rhombohedral Pb4 Se5 Sn1 (No. 166)
functional: PET-OMAD-S (machine-learned potential)
average volume per atom: 28.0 Å³ per atom